| formula | symmetry | system | method | remark | magnetic moment [μB per atom] |
|---|---|---|---|---|---|
| Gd₂S₃ | Pnma | (001) surface plane, d_slab = 7.5 Å | PBEsol | - | 2.80 |
| V3C | - | (100) film, about 8 Å thick | PBEsol | - | 0.21 |
| Rb₂IrO₂F₄ | C2/m | (110) surface plane, d_slab = 5.2 Å | PBEsol | - | 0.11 |
| BaMn₂Bi₂ | I4/mmm | (101) surface plane, d_slab = 4.3 Å | r2SCAN | not the ground state | 1.96 |
| TiBr2I | Cmcm | - | LDA | doubtful: the cell's symmetry or starting geometry may have kept it from a lower structure | 0.03 |
| Co3PtPd2 | C2/m | (100) surface, 16.4 Å film | HSE06 | - | 1.23 |
| RhPt | - | (10-11) film, film thickness ~9 Å, {533}-oriented with respect to the parent cubic axes, Ni in place of the outermost Pt | r2SCAN | - | 0.54 |
| ZrMnPt₂ | - | (100) film, thickness ≈ 8 Å | PBEsol | - | 0.93 |
| FeGaGe | Fddd | (010) surface plane, d_slab = 4.3 Å | HSE12s | - | 1.00 |
| BaCuCrAs₂ | I4̄m2 | - | PBEsol | - | 0.60 |
| RhNi₃ | - | (100) film, t_film ≈ 8 Å, surface ∥ parent {0001}_hex, Fe replacing the outermost Ni | r2SCAN | - | 1.62 |
| CoNi₂Cu | R3̄m | (112̄0) surface plane, d_slab = 6.2 Å | BEEF-vdW | - | 0.76 |